Computed values

In the lab, ZrCl3 (phase not stated) shows a formation enthalpy of -178.6 kcal/mol (298 K). When ZrCl3 (space group P63/mcm) is calculated with r²SCAN, the heat of formation is -2.05 eV atom⁻¹. When p-type conduction in BaP8 (space group #2) is calculated with r²SCAN + SOC (remark: The undoped crystal's own electrons and holes change the coefficient by 10 μV/K or more up to 10¹⁸ per cm³ at 900 K, and the second set's often at heavier doping and lower temperature too. Those values hang on the gap, and on giving electrons and holes the same relaxation time. r2SCAN usually makes a gap too narrow. HSE06 gives these bands a gap of 1.44 eV), the S (600 K, doping 1e+21 cm⁻³) is 69 uV/K. We ran r²SCAN+rVV10 on Pu2N2F7 (space group #65) and found that its saturation magnetic polarisation J_s is 0.54 T. We ran r²SCAN on MgIr2Ga (space group #123) and found that its Ir quadrupolar coupling magnitude is 22.9 MHz and its highest ν_NQR(Ir) is 11.4 MHz. We ran r²SCAN on Y3OsO7 (space group #20) and found that its θ_CW is -151 K. When MnGaTaO6 (space group #102) is calculated with r²SCAN + SOC, the μ_orb of Mn (spins ∥ c) is -0.016 Bohr magnetons. We ran HSE on interstitial Ag in amorphous Al3O3N (remark: this method failed its lab check in oxides; a learned potential made the glass) and found that its std. dev. of the +1/0 charge transition level (above VBM, over sites) is 0.49 eV, its std. dev. of the 0/-1 charge transition level (above VBM, over sites) is 0.22 eV and its std. dev. of the +1/-1 charge transition level (above VBM, over sites) is 0.33 eV. When Ba2RuH6 (space group Fm-3m) (at 300 K) is calculated with r²SCAN, the Γ_4ph as a percentage of Γ_total for heat-carrying phonons is 26 and the wave-like tunneling share of κ_L in percent is 3. When VPd3Cu2 (space group #123) is calculated with r²SCAN + SOC, the magneto-crystalline anisotropy energy density K_MCA is 0.12 MJ/m³ and the magnetocrystalline energy is 0.062 meV per magnetic atom. We ran r²SCAN + SOC on Sc4CoPt2 (space group #166) and found that its magneto-crystalline anisotropy energy density K_MCA is 1.49 MJ/m³ and its magnetocrystalline energy is 1.2 meV per magnetic atom. We ran r²SCAN on ZnAuF6 (space group R-3) and found that its Au quadrupolar coupling magnitude is 303 MHz and its highest ν_NQR(Au) is 152 MHz. We ran r²SCAN+rVV10 on Fm-3m Pt(100) on P63/m Nb3Te4(10-10) (remark: the work of separation missed its lab check) and found that its Φ(Pt) − Φ(Nb3Te4) is 1.11 eV. We ran HSE06 + SOC on p-type conduction in BaInGeF (space group #129) and found that its S (300 K, doping 1e+18 cm⁻³) is -3 uV/K, its S (300 K, doping 1e+19 cm⁻³) is -2 uV/K and its S (300 K, doping 1e+20 cm⁻³) is 2 uV/K. We ran r²SCAN on the Mössbauer hyperfine parameters of 189Os in UOs3 (space group #221) and found that its Os Mössbauer quadrupole coupling constant e²qQ is -8.91 mm/s, its osmium electric field gradient (V_zz) is -12.5 ×10²¹ V/m² and its Os-site field-gradient asymmetry parameter is 0.00. When BaAuSbTe3 (space group #11) is calculated with r²SCAN+rVV10, the Au quadrupolar coupling magnitude is 73.9 MHz and the highest ν_NQR(Au) is 41.9 MHz. We ran r²SCAN+rVV10 on tetragonal Pb2ZrTiO6(100) [perovskite (110)] on orthorhombic Ag2SO4(011) and found that its work of separation (WoS) is 0.78 J/m2 and its interface dipole potential is -0.53 eV. We ran r²SCAN on FeIrAl2 (space group #225) and found that its antiferromagnetic-to-paramagnetic transition temperature is 320 K, its mean-field transition temperature T_MF is 396 K, its θ_CW is 20 K and its maximum magnon propagation speed is 97 km s⁻¹. When TlCu2F8 (space group #97) is calculated with HSE, the maximum absolute site-projected moment within Cu spheres is 0.81 Bohr magnetons. When conduction-band electrons in Rh2S3 (space group #60) is calculated with r²SCAN + SOC (remark: The undoped crystal's own electrons and holes change the coefficient by 10 μV/K or more up to 10¹⁹ per cm³ at 600 K and up to 10²⁰ at 900 K, and the second set's often at heavier doping and lower temperature too. Those values, of which some even have their sign reversed, hang on the gap, and on giving electrons and holes the same relaxation time. r2SCAN usually makes a gap too narrow), the S (900 K, doping 1e+18 cm⁻³) is 11 uV/K. We ran r²SCAN on Ac2AuO2 (space group #139) and found that its gold electric field gradient (V_zz) is 30.5 ×10²¹ V/m², its Au-site field-gradient asymmetry parameter is 0.00, its Au quadrupolar coupling magnitude is 403 MHz and its highest ν_NQR(Au) is 202 MHz. When conduction-band electrons in Cs2Li2TiO4 (space group #2) is calculated with HSE06 + SOC, the S (300 K, doping 1e+21 cm⁻³) is -16 uV/K. We ran r²SCAN+rVV10 and r²SCAN on AgAlTeSe (space group #24) and found that its m_pol (holes) is 0.85 m₀. When the Mössbauer hyperfine parameters of 189Os in PuOs2Si2 (space group #139) is calculated with r²SCAN, the isomer shift δ at the Os site referred to the iridium-189 source is 0.03 mm/s, the Os Mössbauer quadrupole coupling constant e²qQ is 10.38 mm/s, the osmium electric field gradient (V_zz) is 14.6 ×10²¹ V/m² and the Os-site field-gradient asymmetry parameter is 0.00. When LaGaIrO6 (space group #163) is calculated with r²SCAN, the magnitude of the Ir spin magnetic moment with spin-orbit coupling is 1.05 Bohr magnetons and the magnitude of the O spin magnetic moment with spin-orbit coupling is 0.16 Bohr magnetons. When NbN on Ge(110) is calculated with r²SCAN, the specific interfacial energy is 1.42 J/m2. When Mo3CrGa2C2 (space group #156) is calculated with r²SCAN + SOC, the magneto-crystalline anisotropy energy density K_MCA is -0.15 MJ/m³ and the magnetocrystalline energy is -0.10 meV per magnetic atom. When BaFeP (space group #129) is calculated with r²SCAN + SOC, the magneto-crystalline anisotropy energy density K_MCA is 0.38 MJ/m³ and the magnetocrystalline energy is 0.18 meV per magnetic atom. When MnFeB2 (space group #31) is calculated with r²SCAN + SOC, the magneto-crystalline anisotropy energy density K_MCA is 0.11 MJ/m³, the magnetocrystalline energy is 0.012 meV per magnetic atom, the magnetocrystalline anisotropy field μ₀H_A is 0.19 T, the hardness parameter κ is 0.25 and the theoretical maximum energy product is 195 kJ/m³. We ran r²SCAN on the Mössbauer hyperfine parameters of 193Ir in Sc2Mg2IrIn6 (space group #123) and found that its Mössbauer quadrupole splitting of iridium is 0.33 mm/s, its iridium electric field gradient (V_zz) is 2.12 ×10²¹ V/m² and its Ir-site field-gradient asymmetry parameter is 0.00. When Ca3Rh(CN)3 (space group #176) (at 300 K) is calculated with r²SCAN, the Γ_4ph as a percentage of Γ_total for heat-carrying phonons is 10 and the wave-like tunneling share of κ_L in percent is 13. When Zn vacancy in Cd2ZnSe3 (space group Imm2) is calculated with HSE (remark: further charges may be stable), the trap level E_t − E_v (2-/0) is 0.66 eV and the trap depth E_c − E_t (2-/0) is 1.05 eV. When IrAl6Si2 (space group #189) is calculated with r²SCAN, the iridium electric field gradient (V_zz) is 19.2 ×10²¹ V/m², the Ir-site field-gradient asymmetry parameter is 0.00, the Ir quadrupolar coupling magnitude is 380 MHz and the highest ν_NQR(Ir) is 190 MHz.